DFT results

Within DFT-PBEsol, Cd2HfAlPd4 (P4/mmm, no. 123) (1 + 1 superlattice) is found to have a volume of 16.2 Å³ per atom.
NbVTe4 (P-3m1, no. 164) (4 + 4 superlattice) was studied in rev-vdW-DF2, where its volume equals 25.6 Å³ per atom.
SrLiBiTe3 (P2_1/m, no. 11) was studied in hybrid DFT (HSE06), where its volume equals 32.9 Å³ per atom.
Within DFT-PBEsol, MoWPt4 (Pmmn, no. 59) (2 + 2 superlattice) is found to have a volume of 14.9 Å³ per atom.
Within DFT (r2SCAN), FeNiAu2 (P4mm) (remark: doubtful: it relaxed to a cell whose proportions differ from the given one's by over 8%) is found to have a volume of 14.6 Å³ per atom.
Within DFT-PBEsol, Al4Se3STe2 (Cm, no. 8) is found to have a volume of 27.2 Å³ per atom.
Within DFT (r2SCAN), YScN2 (P4/nmm) (2 + 2 superlattice) is found to have a volume of 13.2 Å³ per atom.
Within Stillinger-Weber (force field), Hg3S2Se (Cc) is found to have a volume of 26.1 Å³ per atom.
SnGeSe4 (P222_1, no. 17) (4 + 4 superlattice) was studied in DFT-PBEsol, where its volume equals 28.6 Å³ per atom.
Within DFT (r2SCAN), RhZn2Ga (P2_1/m, no. 11) is found to have a volume of 14.1 Å³ per atom.
Within DFT-PBEsol, Ag2SnAsS4 (P1, no. 1) is found to have a volume of 19.5 Å³ per atom.
Within rVV10, NiPtO4 (P-3m1, no. 164) (4 + 4 superlattice) is found to have a volume of 11.1 Å³ per atom.
Within HSEsol, A15 Nb3Te is found to have a volume of 17.6 Å³ per atom.
Within r²SCAN+SOC, MgNb2C (R-3m, no. 166) is found to have a volume of 16.0 Å³ per atom.
Within MACE-MPA-0+D3(BJ) (machine-learned potential), CuAgO3 (P2, no. 3) (2 + 2 superlattice) is found to have a volume of 11.4 Å³ per atom.
Within PET-OMAD-S (machine-learned potential), Y2SiGe (Amm2, no. 38) (1 + 1 superlattice) is found to have a volume of 21.5 Å³ per atom.